Simulation summary

r2SCAN+rVV10 gives orthorhombic silicon diarsenide (Pbam, orthorhombic) a shear modulus G of 18 GPa and a Young's modulus E of 43 GPa.

r2SCAN predicts that LiNdSn2O6 (Pmc21) has a shear modulus G of 75 GPa and a Young's modulus E of 193 GPa.